First-principles data

| formula | symmetry | case | functional | remark | result |
|---|---|---|---|---|---|
| WO(OH)2Cl2 + H2O → WO(OH)3Cl + HCl (gas-phase protonolysis) | - | - | transition-state theory with Eckart tunneling on r2SCAN-D4//ωB97X-D3(BJ) | the same calculation in ωB97M-V missed its lab check on rates | log₁₀ of the rate coefficient in cm³ molecule⁻¹ s⁻¹ at 100 °C in the high-pressure limit -13.2; log₁₀ of the rate coefficient in cm³ molecule⁻¹ s⁻¹ at 200 °C in the high-pressure limit -13.3; log₁₀ of the rate coefficient in cm³ molecule⁻¹ s⁻¹ at 300 °C in the high-pressure limit -13.4; log₁₀ of the rate coefficient in cm³ molecule⁻¹ s⁻¹ at 400 °C in the high-pressure limit -13.4 |
| the aqueous cleavage of the Si-O bond of Si-OH at a corner of the cage Si4O6, whose other corners bear H (a cluster model of SiO2) by OH⁻ | - | 3 further explicit waters, etchant at 1 mol/L, associative path | r2SCAN-D4/SMD//B3LYP-D4 | this method missed its lab check; the change with temperature is unreliable | log₁₀(k_TST/s⁻¹) per bond (80 °C, [etchant] = 1 M) 3.9 |
| post-reaction complex of the ligand exchange AlH(CH3)2 + SnCl4 → AlH(CH3)Cl + Sn(CH3)Cl3 in the gas phase | - | singlet | PBE0-D3(BJ)//ωB97X-D3(BJ) | not checked against measurements | enthalpy relative to the separated reactants at 298 K -156.0 kJ/mol |
| palladium (Pd) | Fm-3m | interstitial I (I_i), most stable site, I next to 10 Pd, host Pd displaced off the lattice sites | r2SCAN | run without spin, though r2SCAN would give the crystal moments | net Bader charge of iodine 0.54 e; I Bader volume 16.5 Å³ |
| hydroxylated α-Al2O3(0001) (15.3 bridging OH/nm²) | - | band of the symmetric Si-O stretch of O bonded to C and Si (the lower in wavenumber of 2 such; one mode per cell) at the reacting site after the step O-H* + SiPh(OMe)3 → O-SiPh(OMe)2* + MeOH, 1.4 nm² cell | r2SCAN+rVV10 | the product may have lower forms | mean length of the bonds involved in the stretch 1.653 Å; Cartesian interatomic force constant along the bond 21.7 eV/Å²; relative weight of the specified vibration in the band 31 % |
| amorphous In-Ga-Zn oxide (In:Ga:Zn = 4:1:1) | - | O atom (bonded to 1 In, 1 Ga and 1 Zn; 3.44 Å from the defect) at interstitial H (charge -1; as a hydroxyl; nearest metals Zn at 2.4 Å, In at 2.7 Å, In at 3.1 Å, Ga at 3.1 Å and Ga at 3.2 Å) | HSE06 on r2SCAN geometries | such values missed their lab check; a learned potential made the glass; it may ionize in a larger cell; metals trap two of the electrons, and in HSE06 such forms are almost never as stable as charge +1; includes a lasting rearrangement of the glass | ¹⁷O quadrupolar coupling constant C_Q 4.18 MHz |
| decomposition of adsorbed Ru(acac)3 to adsorbed Ru(acac)2 and adsorbed acetylacetonate on the ruthenium (10-15) surface precovered with 5.9 aluminum atoms per square nanometer | - | 1.69 nm² cell, acac: acetylacetonate | RPBE//rev-vdW-DF2 | a lower path, on which other bonds change too, may exist; the reactant is unbound in this method, so this means little | activation energy from the adsorbed reactant 1.72 eV |
| amorphous InGaZnO_x (In/Ga/Zn molar ratio 2/1/1) | - | O atom (bonded to 1 In and 2 Ga; 2.86 Å from the defect) at an O vacancy holding one H (charge +1; as H on metal; the missing O was bonded to 3 In and 1 Zn; nearest metals In at 2.0 Å, Zn at 2.0 Å, In at 2.3 Å, In at 2.4 Å and Ga at 3.2 Å) | LAK on r2SCAN geometries | such values missed their lab check; a learned potential made the glass | ¹⁷O quadrupolar coupling constant C_Q 5.09 MHz |
| H atom transfer from adsorbed CH3CHCH2 to the Al-terminated NiAl(100) surface, leaving CH3CCH2* | - | - | rev-vdW-DF2 | this method missed its lab check | activation energy from the adsorbed reactant 1.14 eV; ETS − E(gas-phase reactant) -0.57 eV |
| interstitial F in amorphous In-Ga-Zn oxide (In:Ga:Zn = 2:1:2) | - | mean over sites | HISS | a learned potential made the glass; not checked against measurements; a lower hop is often missed; one hop doesn't show how mobile it is | minimum single-hop activation energy for F migration, q = -1 0.79 eV |
| ZB indium phosphide | - | pair made of a Mg-on-In substitution and a Si-on-In substitution (MgIn–SiIn), charge 0 | r2SCAN | such values missed their lab check, which had only other elements; one k-point can split like atoms by about 0.3 eV | initial-state In 3d core-level binding energy shift relative to the pristine crystal for an atom 4.6 Å from the defect center 0.16 eV; initial-state In 3d core-level binding-energy shift relative to the perfect crystal, averaged over 3 atoms 5.4 Å from the defect center 0.18 eV |
| ordered Hf0.5Zr0.5O2 | Pc | pair made of an Al-on-Zr substitution and a N-on-O substitution (AlZr–NO), polar orthorhombic phase, Hf and Zr in alternate (001) planes, charge +3, at a 3-fold site of O, C1 symmetry, local vibrational mode: the highest of 2 | r2SCAN | its lab check passed, but had no case like this | harmonic wavenumber shift Δν for ¹⁵N-for-¹⁴N substitution at the defect's nitrogen atom -22.7 1/cm |
| amorphous InZnO_x (In/Zn = 5/1) | - | In atom (bonded to 6 O; 2.83 Å from the defect) at two interstitial H from a split H2 (charge 0; as one H on metal and a hydroxyl; the metals nearest to either H are In at 1.8 Å, Zn at 2.3 Å, In at 2.6 Å, In at 2.8 Å and In at 3.2 Å) | r2SCAN | such values missed their lab check, which had only other elements; a learned potential made the glass; the sign means little, as η is near 1 | ¹¹⁵In NMR quadrupolar coupling parameter C_Q 235 MHz; EFG tensor asymmetry 0.93 |
| hydroxylated (001) surface of monoclinic HfO2 with 7.6 bridging OH groups per nm² | - | band of the Hf-Cl stretch of Cl bonded to Hf (the higher in wavenumber of 2 such; one mode per cell) at the reacting site before the step O-H* + O-HfCl3* → (O)2HfCl2* + HCl (earlier: HfCl4 binds at O-H and loses Cl as HCl; one surface proton had also moved), 1.1 nm² cell | rev-vdW-DF2 | - | mean length of the bonds involved in the stretch 2.380 Å |
| bare In0.5Ga0.5As(110) surface | - | surface In atom (bonded to 3 As, and to N of the adsorbate; 0.4 Å below the adsorbate-free surface's top heavy atom) beside intact adsorbed SiMe2(NMe2)2, coverage 0.69 per nm² | HSE06 ΔSCF on r2SCAN+rVV10 geometries | its lab check passed, but had no case like this; the alloy is an ordered stand-in | indium 3d5/2 core-electron binding energy shift (ΔCEBE) from the same level in the substrate 0.15 eV |
| hydroxylated (0001) surface of wurtzite-type ZnO, bearing 5.6 bridging OH groups per square nanometre | - | reaction O-H* + Ti(OiPr)4 → O-Ti(OiPr)3* + iPrOH (first ligand exchange), 1.08 nm² cell | r2SCAN+rVV10 | crowded by its periodic images; the polar slab has an unscreened field | d(H–O) at the TS (bond formed) 1.21 Å; d(Ti–O) at the TS (bond formed) 2.11 Å; TS bond length of the O–H bond that is cleaved 1.21 Å; TS bond length of the Ti–O bond that is cleaved 2.19 Å; lower bound on the imaginary frequency of the transition state 944 1/cm |
| Sn(NMe2)4 adsorbed on hydroxylated rutile SnO2(110), with 4.7 terminal OH and 4.7 bridging OH per nm² | - | coverage 0.78 per nm², reacted: SnC8H25N4 (with H from the surface, on O) | RPBE-D3//r2SCAN+rVV10 | not checked against measurements; depends on the slab's thickness; other products may be lower | adsorption energy of the reacted state relative to the gas-phase molecule (negative if exothermic) -1.61 eV |
| amorphous InZnO_x (In/Zn = 1/1) | - | In atom (bonded to 5 O at 2.09 to 2.21 Å), defect-free, quenched sample 7 | HSE06 on r2SCAN geometries | such values missed their lab check, which had only other elements; a learned potential made the glass | ¹¹⁵In NMR quadrupolar coupling parameter C_Q -207 MHz |
| gaseous Si(OMe)3(O2CH) | - | name: (formato)trimethoxysilane | G0W0@ωB97X-D3(BJ)//ωB97X-D3(BJ) | - | electron binding energy of occupied level 7, numbered downward from the highest with degenerate levels taken together 13.8 eV; electron binding energy of occupied level 8, numbered downward from the highest with degenerate levels taken together 15.3 eV; electron binding energy of occupied level 9, numbered downward from the highest with degenerate levels taken together 15.6 eV; electron binding energy of occupied level 10, numbered downward from the highest with degenerate levels taken together 15.8 eV; electron binding energy of occupied level 11, numbered downward from the highest with degenerate levels taken together 16.1 eV; electron binding energy of occupied level 12, numbered downward from the highest with degenerate levels taken together 16.7 eV |
| an adatom of Mn on free-standing monolayer 2H-MoS2 | - | - | HSE06 | a hybrid suits the metal reservoir poorly; not checked against measurements | formation energy in the 0 charge state from α-Mn 1.82 eV |
| gaseous SiF3(StBu) | - | name: (tert-butanethiolato)trifluorosilane | G0W0@ωB97X-D3(BJ)//ωB97X-D3(BJ) | not checked against measurements | electron binding energy of occupied level 18, numbered downward from the highest with degenerate levels taken together 22.6 eV; electron binding energy of occupied level 19, numbered downward from the highest with degenerate levels taken together 23.0 eV; electron binding energy of occupied level 20, numbered downward from the highest with degenerate levels taken together 26.4 eV; electron binding energy of occupied level 21, numbered downward from the highest with degenerate levels taken together 37.6 eV; electron binding energy of occupied level 22, numbered downward from the highest with degenerate levels taken together 38.4 eV |
| w-aluminum nitride | - | pair made of a Ga-on-Al substitution and a Ge-on-Al substitution (GaAl–GeAl), charge 0, spin 1/2, about Cs symmetry, nucleus: Ge with 4 N at 1.96 to 1.99 Å, part of the defect and with the most spin | DD-PBE0 on HSE06 geometries | this charge is never the stable one; the isotropic part lacks core polarization | isotropic ⁷³Ge hyperfine constant -550 MHz; anisotropic ⁷³Ge hyperfine coupling constant b (A∥ = a + 2b) -8.47 MHz |
| amorphous InGaZnO_x (In/Ga/Zn molar ratio 2/3/1) | - | Ga atom (bonded to 4 O; 3.73 Å from the defect) at an O vacancy (charge 0; the missing O was bonded to 1 In, 1 Ga and 1 Zn; nearest metals In at 1.8 Å, Ga at 2.0 Å, Zn at 2.2 Å, In at 3.3 Å and In at 3.5 Å) | r2SCAN | not checked against measurements; a learned potential made the glass; includes a lasting rearrangement of the glass; with the core hole its sign may differ | Ga 1s XPS binding energy shift (initial-state approximation) referenced to the mean of all Ga sites in the defect-free film -0.16 eV; Ga 1s binding energy shift in the initial-state approximation, relative to the same atom without the defect -0.08 eV |
| zincblende indium arsenide | F-43m | interstitial Zn (Zn_i), charge +2, no free-carrier scattering, 1e20 defects/cm³ | r2SCAN + T-matrix and Boltzmann transport | this method missed its lab check on dopants that give free carriers; the defect's scattering is probably a little low; the host's gap nearly or wholly closes in this functional | κ_lat at 300 K with defect-induced IFC changes alone (defect mass set to zero) 16.1 W/m-K |